DFT-r2SCAN predicts that HfSnZrTiS8 (space group P2/m, No. 10) (remark: doubtful: it includes the strain energy of another functional's geometry) has an energy of mixing ΔE_mix (reference states: Hf2ZrTiS8 and Sn2ZrTiS8, both in space group P2/m) of -5.359 meV per atom.